Simulation summary

When In2Te3 (β, F-43m) is measured, the formation enthalpy is -199 kJ/mol.
Q: What does HSE06+D3(BJ) give for In₂Te₃ (Imm2, orthorhombic) (remark: doubtful: it includes the strain energy of another functional's geometry)?
A: The heat of formation is -0.34 eV atom⁻¹.